Simulation summary

| Crystal | Space group | Theory | Computed layer band gap [eV] |
|---|---|---|---|
| Tl₂CeBr₆ (thallium cerium bromide) | R3̄ | HSE06 | 2.36 |
| PdS₂ (palladium sulfide) | P2₁/c | HSE06 | 2.25 |